CCSD(T)//ωB97X-D3(BJ) gives the gas-phase dissociative ionization e⁻ + AlCl(NiPr2) → Al(NiPr2) + Cl⁺ + 2 e⁻ (remark: not checked against measurements) a thermochemical threshold E$_{th}$(0 K) of 16.19 eV.

PBE0-D3(BJ)//ωB97X-D3(BJ) predicts that the gas-phase ion-pair formation e⁻ + MgCp(SiMe3) → MgCp⁻ + SiMe3⁺ + e⁻ (remark: not checked against measurements) has a thermochemical threshold E$_{th}$(0 K) of 7.69 eV.

r2SCAN-D4//ωB97X-D3(BJ) predicts that the gas-phase dissociative ionization e⁻ + CrO2H(NMe2) → CrO2(NMe2) + H⁺ + 2 e⁻ (remark: not checked against measurements; the double hybrid and the other functionals disagree) has a thermochemical threshold E$_{th}$(0 K) of 16.10 eV.

CCSD(T)//ωB97X-D3(BJ) gives the gas-phase dissociative ionization e⁻ + SnCl3(NHMe) → SnCl2(NHMe) + Cl⁺ + 2 e⁻ (remark: not checked against measurements) a thermochemical threshold E$_{th}$(0 K) of 16.48 eV.

B2GP-PLYP-D3(BJ)//ωB97X-D3(BJ) gives the gas-phase dissociative ionization e⁻ + TeMePh → TeMe⁺ + Ph + 2 e⁻ (remark: not checked against measurements) a thermochemical threshold E$_{th}$(0 K) of 11.03 eV.

r2SCAN-D4//ωB97X-D3(BJ) predicts that the gas-phase dissociative electron attachment e⁻ + Sc(OH)(OiPr)2 → Sc(OH)(OiPr)⁻ + OiPr (remark: not checked against measurements) has a thermochemical threshold E$_{th}$(0 K) of 4.30 eV.

PBE0-D3(BJ)//ωB97X-D3(BJ) gives the gas-phase ion-pair formation e⁻ + Cr(CO)4(NCMe) → Cr(CO)4⁻ + MeCN⁺ + e⁻ (NCMe: acetonitrile) (remark: not checked against measurements) a thermochemical threshold E$_{th}$(0 K) of 11.42 eV.

B2GP-PLYP-D3(BJ)//ωB97X-D3(BJ) gives the gas-phase dissociative electron attachment e⁻ + Hf(OMe)3(OSiMe3) → Hf(OMe)2(OSiMe3) + OCH3⁻ (remark: not checked against measurements) a thermochemical threshold E$_{th}$(0 K) of 3.72 eV.

PBE0-D3(BJ)//ωB97X-D3(BJ) gives the gas-phase dissociative ionization e⁻ + AsMe2(NEtMe) → AsMe(NEtMe)⁺ + CH3 + 2 e⁻ (remark: not checked against measurements) a thermochemical threshold E$_{th}$(0 K) of 8.84 eV.

PBE0-D3(BJ)//ωB97X-D3(BJ) gives the gas-phase dissociative ionization e⁻ + VPhCl3 → VPhCl2⁺ (rearranged) + Cl + 2 e⁻ (remark: not checked against measurements) a thermochemical threshold E$_{th}$(0 K) of 11.28 eV.

ωB97M-V//ωB97X-D3(BJ) predicts that the gas-phase dissociative ionization e⁻ + Se(SMe)2 → Se(SMe) + SMe⁺ (rearranged) + 2 e⁻ (remark: not checked against measurements) has a thermochemical threshold E$_{th}$(0 K) of 9.95 eV.

ωB97M-V//ωB97X-D3(BJ) gives the gas-phase dissociative ionization e⁻ + ZrCl3(hfac) → ZrCl3⁺ + hfac + 2 e⁻ (hfac: hexafluoroacetylacetonato) (remark: not checked against measurements) a thermochemical threshold E$_{th}$(0 K) of 12.95 eV.

B2GP-PLYP-D3(BJ)//ωB97X-D3(BJ) predicts that the gas-phase dissociative electron attachment e⁻ + NbF4(NHtBu) → NbF4⁻ + NHtBu (remark: not checked against measurements) has a thermochemical threshold E$_{th}$(0 K) of 1.89 eV.

CCSD(T)//ωB97X-D3(BJ) gives the gas-phase dissociative electron attachment e⁻ + Mo(acac) → Mo⁻ + acac (acac: acetylacetonato) (remark: not checked against measurements; a ground state's spin is unsure) a thermochemical threshold E$_{th}$(0 K) of 2.44 eV.

PBE0-D3(BJ)//ωB97X-D3(BJ) predicts that the gas-phase ion-pair formation e⁻ + ScEt2(NH2) → ScEt(NH2)⁺ (rearranged) + C2H5⁻ + e⁻ (remark: not checked against measurements) has a thermochemical threshold E$_{th}$(0 K) of 8.60 eV.

CCSD(T)//ωB97X-D3(BJ) gives the reaction ZrCl$_{4}$(CO)(g) + e⁻ → ZrCl$_{3}$(CO)⁺(g) + Cl(g) + 2e⁻ (remark: not checked against measurements) a thermochemical threshold E$_{th}$(0 K) of 11.73 eV.

CCSD(T)//ωB97X-D3(BJ) gives the gas-phase dissociative electron attachment e⁻ + SiH3(NsBu2) → SiH2(NsBu2)⁻ + H (remark: not checked against measurements) a thermochemical threshold E$_{th}$(0 K) of 2.58 eV.

B2GP-PLYP-D3(BJ)//ωB97X-D3(BJ) gives the gas-phase ion-pair formation e⁻ + SiCl3(hmds) → SiCl3⁻ + hmds⁺ (rearranged) + e⁻ (hmds: bis(trimethylsilyl)amido) (remark: not checked against measurements) a thermochemical threshold E$_{th}$(0 K) of 7.60 eV.

r2SCAN-D4//ωB97X-D3(BJ) predicts that the gas-phase ion-pair formation e⁻ + Cu(nacnac)(CNMe) → Cu(nacnac)⁺ + CNMe⁻ (as loosely held pieces) + e⁻ (CNMe: methyl isocyanide, nacnac: N,N'-dimethyl-2,4-pentanediiminato) (remark: not checked against measurements) has a thermochemical threshold E$_{th}$(0 K) of 8.60 eV.

ωB97M-V//ωB97X-D3(BJ) gives the gas-phase dissociative ionization e⁻ + Ni(OH)(dmamp) → Ni(OH) + dmamp⁺ (rearranged) + 2 e⁻ (dmamp: 1-dimethylamino-2-methyl-2-propoxo) (remark: not checked against measurements) a thermochemical threshold E$_{th}$(0 K) of 9.09 eV.

ωB97M-V//ωB97X-D3(BJ) gives the gas-phase dissociative electron attachment e⁻ + Hf(OMe)4(PMe3) → Hf(OMe)4⁻ + PMe3 (remark: not checked against measurements) a thermochemical threshold E$_{th}$(0 K) of 1.26 eV.

CCSD(T)//ωB97X-D3(BJ) predicts that the gas-phase dissociative electron attachment e⁻ + CuCl(C2Me2) → Cu(C2Me2) + Cl⁻ (C2Me2: 2-butyne) (remark: not checked against measurements) has a thermochemical threshold E$_{th}$(0 K) of 1.64 eV.

B2GP-PLYP-D3(BJ)//ωB97X-D3(BJ) predicts that the gas-phase dissociative ionization e⁻ + Co(EtCp)F → Co(EtCp)⁺ + F + 2 e⁻ (remark: not checked against measurements) has a thermochemical threshold E$_{th}$(0 K) of 11.93 eV.

ωB97M-V//ωB97X-D3(BJ) predicts that the gas-phase dissociative ionization e⁻ + Fe(C2Me2)(CO)4 → Fe(C2Me2)(CO)3 + CO⁺ + 2 e⁻ (C2Me2: 2-butyne) (remark: not checked against measurements) has a thermochemical threshold E$_{th}$(0 K) of 14.84 eV.